Simulation summary

hexagonal close-packed Os (under an applied pressure of 5 GPa) was studied in LDA, where its N(E) within ~0.2 eV of EF equals 0.567 states/eV per atom and its mean magnitude of the group velocity on the Fermi surface equals 8.316 10⁵ m/s.
B2 LiMg was studied in r2SCAN+D3(BJ), where its N(E) within ~0.2 eV of EF equals 0.381 states/eV per atom, its mean magnitude of the group velocity on the Fermi surface equals 9.976 10⁵ m/s, its modulus of rigidity (Hill average) equals 18.85 GPa, its aggregate Young's modulus Y (VRH) equals 46.13 GPa, its C11 equals 39.26 GPa and its C12 equals 22.06 GPa.
Within PBE, SnGe (C2/m, #12) (+4.5% (010) biaxial strain) is found to have a N(E) within ~0.2 eV of EF of 0.483 states/eV per atom, a total energy per atom referenced to zero strain of 16.06 meV/atom and an average in-plane stress (tensile positive) of -0.034 GPa.
L12 Fe3Pt (Pm-3m, #221) was studied in revPBE, where its N(E) within ~0.2 eV of EF equals 1.079 states/eV per atom, its mean magnitude of the group velocity on the Fermi surface equals 2.860 10⁵ m/s, its degree of spin polarisation around EF equals -71.82 %, its modulus of rigidity (Hill average) equals 20.01 GPa, its aggregate Young's modulus Y (VRH) equals 57.84 GPa and its C11 equals 181.2 GPa.